Computed values

RPBE//rev-vdW-DF2 run on the reaction (CH3)2NNH2* → CH3N(CH2)NH2* + H* on Mo(110) precovered with 10.7 CO per nm², 1.12 nm² cell (remark: the barrier may be too high, as the path starts above the reactants' lowest state; further bonds break past the saddle; the reactant is unbound in this method, so this means little) finished: activation energy (Ea) relative to the adsorbed reactant state = 0.65 eV
DFT-r2SCAN run on Si solute at the Σ7(321)[1̄11] STGB of fcc Cu, substituted for the most compressed Cu atom, one solute atom per 0.96 nm² of grain boundary (remark: this method missed its lab check) finished: ΔE_seg (bulk Cu substitutional reference, negative = exothermic segregation) = -0.39 eV